We ran PBEsol on AgAuCu₃ [C2/c, #15] and found that its average DOS within approximately ±0.4 eV of the Fermi level is 0.283 states/eV per atom, its modulus of rigidity (Hill average) is 37.99 GPa, its Young's modulus (Voigt–Reuss–Hill average) is 105.4 GPa, its maximum zone-centre vibrational frequency of the computational cell is 233.8 1/cm, its Hill-averaged Poisson ratio is 0.387 and its longitudinal wave speed c_L in a polycrystal is 4.142 km s⁻¹.
When Sc₂SbTe [R3̄m, #166] is calculated with PBEsol, the C13 is 53.33 GPa, the C33 is 100.4 GPa, the C44 is 57.52 GPa, the Drude ħω_p (rms average over x, y and z) is 4.262 eV, the intraband plasma frequency ω_p (E ∥ ab) is 4.351 eV and the ħω_p,c is 4.077 eV.
We ran PBEsol on SnSi₃ [Cm, #8] (under biaxial strain of +3% in the (001) plane, other dimensions fixed) (remark: without LO-TO splitting) and found that its highest optical phonon frequency at Γ is 448 1/cm.
When Hf5BN4 [I4/m] (at 6 GPa) is calculated with r2SCAN, the volumetric change is -2.226 %.